First-principles data

Within rev-vdW-DF2, the band of the O-H stretch of OH bonded to In (one mode per cell) at the reacting site after the step In-O-H* + HfCl4 → In-O-HfCl3* + HCl (earlier: InMe3 binds at O-H and loses Me as CH4, then H2O replaces the grafted group's Me with OH, releasing CH4 (twice)) on SiO2(101) (α-cristobalite, 4.9 single silanols/nm²) (1.6 nm² cell) (remark: the product may have lower forms) is found to have a mean length of the stretching bonds of 0.972 Å.
Within r2SCAN+rVV10, the band of the symmetric Mo-F stretch of F bonded to Mo (one mode per cell) at the reacting site after the step O-MoF5* + H2O → O-MoF4(OH)* + HF (earlier: MoF6 binds at O-H and loses F as HF) on hydroxylated m-HfO2(-111) with 2.3 terminal and 2.3 bridging OH groups per nm² (1.3 nm² cell) (remark: other bonds also changed, which the equation doesn't show; the product may have lower forms) is found to have a mean length of the stretching bonds of 1.858 Å and a Cartesian force constant between the bond's two atoms (along the bond) of 22.4 eV/Å².
Within DFT-PBEsol, the band of the antisymmetric N-C stretch of CH3 bonded to N (mixed with the rock of CH3 bonded to N; the lower in wavenumber of 2 such; one mode per cell) at the reacting site before the step SiMe3* → SiMe2* + Me* (earlier: SiMe3(NMe2) dissociates at its bond to NMe2) on bare Al(111) (1.1 nm² cell) is found to have a mean length of the stretching bonds of 1.467 Å.
The band of the symmetric Mo-F stretch of F bonded to Mo (mixed with the Al-O stretch of OH bonded to two Al; bend of OH bonded to two Al; one mode per cell) at the reacting site before the step O-H* + O-MoF5* → (O)2MoF4* + HF (earlier: MoF6 binds at O-H and loses F as HF) on hydroxylated α-Al2O3(0001) slab bearing 15.3 bridging OH per square nanometer of surface (1.4 nm² cell) was studied in DFT-PBEsol, where its mean length of the stretching bonds equals 1.859 Å.
The band of the N-H stretch of hydrogen-bonded NH2 bonded to Si (the lower in wavenumber of 2 such; one mode per cell) at the reacting site after the step N-HfCl(NH2)2* + NH3 → N-Hf(NH2)3* + HCl (earlier: HfCl4 binds at N-H and loses Cl as HCl, then NH3 replaces the grafted group's Cl with NH2, releasing HCl (twice)) on NH2/NH-terminated β-Si3N4(0001) (6.0 NH2 nm⁻², 6.0 NH nm⁻²) (1.5 nm² cell) was studied in r2SCAN+rVV10 (remark: the product may have lower forms), where its mean length of the stretching bonds equals 1.026 Å, its Cartesian force constant between the bond's two atoms (along the bond) equals 36.0 eV/Å² and its hydrogen-bond length from H to N equals 2.02 Å.
Within DFT-PBEsol, the band of the antisymmetric Ga-N stretch of N bonded to three Ga and Hf (the 2nd highest in wavenumber of 3 such; 2 modes per cell) at the reacting site after the step Hf(NMe2)4 → Hf(NMe2)3* + NMe2* on bare (10-10) facet of GaN (1.0 nm² cell) (remark: the product may have lower forms) is found to have a mean length of the stretching bonds of 1.984 Å.
The band of the Ga-O stretch of OH bonded to Ga and In (one mode per cell) at the reacting site after the step O-MoO2Cl* + H2O → O-MoO2(OH)* + HCl (earlier: MoO2Cl2 binds at O-H and loses Cl as HCl) on amorphous InGaZnO4 with a surface OH density of 6.9 nm⁻² (1.2 nm² cell) was studied in r2SCAN+rVV10 (remark: one small patch, and a learned potential made the glass; the product may have lower forms), where its mean length of the stretching bonds equals 1.898 Å, its Cartesian force constant between the bond's two atoms (along the bond) equals 9.8 eV/Å² and its share of the named motion in the band equals 71 %.
The band of the antisymmetric Ti-N stretch of N bonded to Hf and five Ti (one mode per cell) at the reacting site after the step HfCl4 → HfCl3* + Cl* on bare (100) facet of TiN (1.2 nm² cell) was studied in rev-vdW-DF2 (remark: the product may have lower forms), where its mean length of the stretching bonds equals 2.218 Å.
The band of the O-H stretch of hydrogen-bonded OH bonded to two La (one mode per cell) at the reacting site before the step O-H* + HfCl4 → O-HfCl3* + HCl on hydroxylated hexagonal La2O3(0001) with 10.0 × 10¹⁴ OH per cm² (1.2 nm² cell) was studied in rev-vdW-DF2 (remark: one of several forms of this termination), where its mean length of the stretching bonds equals 0.980 Å.
The band of the C-H stretch of CH bonded to two C and Ru (the higher in wavenumber of 2 such; one mode per cell) at the reacting site after the step Cu(acac)2 → Cu(acac)* + acac* on bare Ru(0001) surface (1.0 nm² cell) was studied in r2SCAN+rVV10 (remark: the product may have lower forms), where its mean length of the stretching bonds equals 1.085 Å and its Cartesian force constant between the bond's two atoms (along the bond) equals 31.8 eV/Å².
Within r2SCAN+rVV10, the band of the Si-O stretch of O bonded to Hf and Si (mixed with the Hf-O stretch of O bonded to Hf and Si; one mode per cell) at the reacting site after the step O-H* + HfCl4 → O-HfCl3* + HCl on Si0.5Ge0.5(100) with each dimer bearing OH at its Si end and H at its Ge end, on alternating sides from dimer to dimer along the row (1.2 nm² cell) (remark: one random arrangement of the alloy; the product may have lower forms) is found to have a mean length of the stretching bonds of 1.667 Å, a Cartesian force constant between the bond's two atoms (along the bond) of 19.2 eV/Å² and a share of the named motion in the band of 56 %.
Within r2SCAN+rVV10, the band of the symmetric C-H stretch of CH3 bonded to Si (3 modes per cell) at the reacting site after the step SiMe3(NMe2) → SiMe3* + NMe2* on bare (110) facet of InAs (1.6 nm² cell) (remark: the product may have lower forms) is found to have a mean length of the stretching bonds of 1.095 Å and a Cartesian force constant between the bond's two atoms (along the bond) of 29.8 eV/Å².
The band of the Si-C stretch of CH3 bonded to Si (one mode per cell) at the reacting site before the step F* + SiMe3* → SiMe3F (earlier: SiMe3F dissociates at its bond to F) on bare Mo(110) surface (1.1 nm² cell) was studied in DFT-PBEsol, where its mean length of the stretching bonds equals 1.897 Å.
Within r2SCAN+rVV10, the band of the symmetric C-H stretch of CH3 bonded to N (2 modes per cell) at the reacting site after the step SiMe3(NMe2) → SiMe3* + NMe2* on bare Cu(110) surface (1.1 nm² cell) (remark: the product may have lower forms) is found to have a mean length of the stretching bonds of 1.099 Å and a Cartesian force constant between the bond's two atoms (along the bond) of 27.7 eV/Å².
Within DFT-PBEsol, the band of the symmetric B-H stretch of BH2 bonded to two Ge (one mode per cell) at the reacting site after the step B2H6(g) → BH3* + BH3(g) (at two bonded surface atoms (bare Ge and bare Ge)) on otherwise H-terminated Ge(110) (1.4 nm² cell) (remark: the product may have lower forms) is found to have a mean length of the stretching bonds of 1.207 Å.
The band of the symmetric C-H stretch of CH2 bonded to C and Zn (one mode per cell) at the reacting site after the step ZnEt2 → ZnEt* + Et* on bare Ir(111) surface (1.0 nm² cell) was studied in rev-vdW-DF2 (remark: the product may have lower forms), where its mean length of the stretching bonds equals 1.103 Å.
The band of the symmetric N-C stretch of CH3 bonded to N (one mode per cell) at the reacting site after the step SiMe3(NMe2) → SiMe3* + NMe2* on W(110) with a (2×1) half-layer of O in threefold hollows (1.1 nm² cell) was studied in DFT-PBEsol (remark: the product may have lower forms), where its mean length of the stretching bonds equals 1.465 Å.